[LAK ΔSCF on r2SCAN geometries] a-In-Zn-O (cation ratio In:Zn = 1:2), hydroxyl's O at an O vacancy holding two H (charge +2) (remark: a learned potential made the glass): scatter (1σ) of the core-level O 1s binding-energy shift (over 7 sites) = 0.39 eV